Computed values

We ran r²SCAN with half a core hole on an O atom (neighbours Ga at 1.84 Å (which has 4 O), Ga at 1.89 Å (4 O), Ga at 1.92 Å (4 O)) in low-density a-InGaZnO$_{4}$ model with ρ = 4.75 g·cm⁻³ (defect-free quenched configuration #7, spectral broadening 1 eV, measured ZnO peak used as the energy calibration standard) (remark: such values missed their lab check; a learned potential made the glass) and found that its onset of the O K-edge absorption (where the cross-section reaches 0.25 Mb) is 533.07 eV, its centroid of the O K-edge absorption (over 528 to 548 eV) is 539.12 eV and its peak energy of the O K-edge absorption (the only peak) is 538.0 eV.